DFT results

V3Te in Pm-3n, no. 223, I dopant on a Te site (I_Te), 1 out of 8
functional: PBEsol+DMFT
maximum PM-phase persistent d-shell moment: 0.178 Bohr magnetons
instantaneous d-shell moment (maximum over sites): 1.924 Bohr magnetons

Hf2ZrNi4Sb4 in I-42m, neutral Sb-on-Hf antisite, 33-atom cell, from the pure elements
functional: PBEsol
E_f: 3.03 eV